Calculated properties

| crystal | space group | system | functional | result |
|---|---|---|---|---|
| O2SnZn | Pca21, no. 29 | carriers: electrons | DFT-HSE06 | smallest HSE06 direct gap between the first and second conduction bands near the band edge (up to 5 eV) 0.06 eV; limited electron density-of-states effective mass (HSE06) 0.73 m_e |
| TiS3 (titanium trisulfide) | P21/m, no. 11 | - | DFT-HSE06 | smallest HSE06 direct gap between the first and second conduction bands near the band edge (up to 5 eV) 0.43 eV; limited electron density-of-states effective mass (HSE06) 0.98 m_e |
| LaBi2Te4I | P3m1 | carriers: electrons | DFT-HSE06 | smallest HSE06 direct gap between the first and second conduction bands near the band edge (up to 5 eV) 0.07 eV |
| chalcopyrite zinc silicon phosphide | I-42d, no. 122 | - | DFT-HSE06 | smallest HSE06 direct gap between the first and second conduction bands near the band edge (up to 5 eV) 0.53 eV |
| Zr3W3Sb4Te10 | R3m | carriers: electrons | DFT-HSE06 | smallest HSE06 direct gap between the first and second conduction bands near the band edge (up to 5 eV) 0.08 eV; limited electron density-of-states effective mass (HSE06) 0.85 m_e |
| ZnSnN2 (zinc tin nitride) | P-4m2, no. 115 | - | DFT-HSE06 | smallest HSE06 direct gap between the first and second conduction bands near the band edge (up to 5 eV) 2.52 eV |
| 2H-LiNbSe2 | - | - | DFT-HSE06 | smallest HSE06 direct gap between the first and second conduction bands near the band edge (up to 5 eV) 0.57 eV; limited electron density-of-states effective mass (HSE06) 1.73 m_e |
| GeSbTe3 | R-3 | carriers: both | DFT-HSE06 | smallest HSE06 direct gap between the first and second conduction bands near the band edge (up to 5 eV) 0.92 eV; smallest eigenvalue of the HSE06 hole effective mass tensor 0.56 m_e; m_h* in the heaviest direction (HSE06) 0.64 m_e; assured hole DOS mass m_dh calculated with the HSE06 hybrid functional 2.17 m_e; HSE06 hole complexity factor 7.2; assured valence-band Fermi surface complexity factor N_v*K* from HSE06 7.2 |
| GaAlGeSiAs2 | P3m1 | - | DFT-HSE06 | smallest HSE06 direct gap between the first and second conduction bands near the band edge (up to 5 eV) 0.40 eV; limited electron density-of-states effective mass (HSE06) 1.36 m_e |
| gamma-indium(III) selenide | - | - | DFT-HSE06 | smallest HSE06 direct gap between the first and second conduction bands near the band edge (up to 5 eV) 0.57 eV |
| AsBeGaTe | R3m, no. 160 | - | DFT-HSE06 | smallest HSE06 direct gap between the first and second conduction bands near the band edge (up to 5 eV) 0.40 eV |
| GeSiAs2 | Cm | carriers: electrons | DFT-HSE06 | smallest HSE06 direct gap between the first and second conduction bands near the band edge (up to 5 eV) 0.63 eV |
| Ga2N4SiZn | I-42m, no. 121 | - | DFT-HSE06 | smallest HSE06 direct gap between the first and second conduction bands near the band edge (up to 5 eV) 0.70 eV |
| HgP4 | R-3m, no. 166 | - | DFT-HSE06 | smallest HSE06 direct gap between the first and second conduction bands near the band edge (up to 5 eV) 0.73 eV |
| zinc blende beryllium telluride | - | - | DFT-HSE06 | smallest HSE06 direct gap between the first and second conduction bands near the band edge (up to 5 eV) 0.68 eV |
| AlGe2Te | P-3m1, no. 164 | carriers: both | DFT-HSE06 | smallest HSE06 direct gap between the first and second conduction bands near the band edge (up to 5 eV) 0.19 eV; smallest eigenvalue of the HSE06 hole effective mass tensor 0.14 m_e; m_h* in the heaviest direction (HSE06) 0.79 m_e; assured hole DOS mass m_dh calculated with the HSE06 hybrid functional 0.39 m_e; HSE06 hole complexity factor 1.4; assured valence-band Fermi surface complexity factor N_v*K* from HSE06 1.4 |
| SSe2Ti | P21/m, no. 11 | carriers: both | DFT-HSE06 | smallest HSE06 direct gap between the first and second conduction bands near the band edge (up to 5 eV) 0.17 eV; smallest eigenvalue of the HSE06 hole effective mass tensor 0.45 m_e; m_h* in the heaviest direction (HSE06) 14.74 m_e; assured hole DOS mass m_dh calculated with the HSE06 hybrid functional 2.08 m_e; HSE06 hole complexity factor 3.6; assured valence-band Fermi surface complexity factor N_v*K* from HSE06 3.6 |
| Ga2HgSe2Si6 | P-3m1, no. 164 | - | DFT-HSE06 | smallest HSE06 direct gap between the first and second conduction bands near the band edge (up to 5 eV) 0.06 eV; limited electron density-of-states effective mass (HSE06) 1.35 m_e |
| AlCOSc | P-3m1, no. 164 | - | DFT-HSE06 | smallest HSE06 direct gap between the first and second conduction bands near the band edge (up to 5 eV) 0.15 eV; limited electron density-of-states effective mass (HSE06) 1.92 m_e |
| BiNaSe2 | R-3m, no. 166 | - | DFT-HSE06 | smallest HSE06 direct gap between the first and second conduction bands near the band edge (up to 5 eV) 1.72 eV |
| PoSn5Te4 | I4/m, no. 87 | carriers: electrons | DFT-HSE06 | smallest HSE06 direct gap between the first and second conduction bands near the band edge (up to 5 eV) 0.32 eV |
| Ga2HgS2Si6 | P-3m1, no. 164 | - | DFT-HSE06 | smallest HSE06 direct gap between the first and second conduction bands near the band edge (up to 5 eV) 0.04 eV; limited electron density-of-states effective mass (HSE06) 0.23 m_e |
| As2Mg2Zn | Fdd2, no. 43 | carriers: both | DFT-HSE06 | smallest HSE06 direct gap between the first and second conduction bands near the band edge (up to 5 eV) 0.90 eV; smallest eigenvalue of the HSE06 hole effective mass tensor 0.35 m_e; m_h* in the heaviest direction (HSE06) 0.65 m_e; assured hole DOS mass m_dh calculated with the HSE06 hybrid functional 0.34 m_e; HSE06 hole complexity factor 0.7; assured valence-band Fermi surface complexity factor N_v*K* from HSE06 0.7 |
| Bi2O5Te | P1, no. 1 | carriers: electrons | DFT-HSE06 | smallest HSE06 direct gap between the first and second conduction bands near the band edge (up to 5 eV) 0.47 eV |